First-principles data

Formula	Space group	System	Theory	Result
monoclinic SnS$_2$O$_6$F$_2$	P2$_1$/c, #14	(100) face, outermost layer O (out of SnO), subsurface Sn (out of SnO) and O	r²SCAN+rVV10	vertical relaxation of surface oxygen (negative towards the centre of the slab) -0.26 Å
monoclinic FeSn(PO$_4$)$_2$	P2$_1$/m, #11	(10-1) face, outermost layer 2 O, subsurface SnO	r²SCAN+U	vertical relaxation of surface oxygen (negative towards the centre of the slab) -0.03 Å
monoclinic La$_6$Bi$_2$Sb$_3$Se	C2/m, #12	(100) face, outermost layer La$_2$BiSb, subsurface La$_2$SbSe	r²SCAN+rVV10	vertical relaxation of surface bismuth (negative towards the centre of the slab) 0.10 Å; vertical relaxation of surface antimony (negative towards the centre of the slab) 0.01 Å
ScInS2	R-3m	(10-110) surface, ending in S over ScIn	DFT (r2SCAN)	vertical relaxation of surface sulfur (negative towards the centre of the slab) -0.10 Å
rhombohedral Ba$_2$La$_2$CoTe$_2$O$_{12}$	R-3, #148	(01-12) face, outermost layer LaO, subsurface O	r²SCAN+U	vertical relaxation of surface lanthanum (negative towards the centre of the slab) -0.19 Å; vertical relaxation of surface oxygen (negative towards the centre of the slab) -0.25 Å
monoclinic BaSi(PO$_4$)$_2$	C2/m, #12	(001) face, outermost layer half a layer of Ba, subsurface O	DFT (r2SCAN)	vertical relaxation of surface barium (negative towards the centre of the slab) -0.35 Å
SrMgSi	Pnma	(100) surface, ending in Sr over Mg	DFT (r2SCAN)	vertical relaxation of surface strontium (negative towards the centre of the slab) -0.19 Å
Co2CrAl	Fm-3m	(111) surface, ending in half a plane of Al over Co	DFT (r2SCAN)	vertical relaxation of surface aluminum (negative towards the centre of the slab) -0.11 Å
hexagonal Mn$_3$Ir intermetallic	P6$_3$/mmc, #194	(10-10) face, outermost layer 2 Mn, subsurface MnIr	DFT (r2SCAN)	vertical relaxation of surface manganese (negative towards the centre of the slab) -0.02 Å
orthorhombic HoPtAl intermetallic	Pnma, #62	(001) face, outermost layer Ho, subsurface Pt	DFT (r2SCAN)	vertical relaxation of surface holmium (negative towards the centre of the slab) -0.07 Å
MgCuAl2	Cmcm	(100) surface, ending in MgCuAl2 over MgCuAl2	DFT (r2SCAN)	vertical relaxation of surface magnesium (negative towards the centre of the slab) -0.09 Å; vertical relaxation of surface copper (negative towards the centre of the slab) -0.06 Å; vertical relaxation of surface aluminum (negative towards the centre of the slab) -0.01 Å
orthorhombic PuPd intermetallic	Pnma, #62	(100) face, outermost layer Pd, subsurface Pu	DFT (r2SCAN)	vertical relaxation of surface palladium (negative towards the centre of the slab) -0.34 Å